Ag₃Ge₂P₆Sn₃ in I4̄3m by r2SCAN -> shear modulus 31 GPa, Young's modulus 79 GPa
Cu₂NiO₆Te in Ibca by r2SCAN+U -> shear modulus 63 GPa, Young's modulus 168 GPa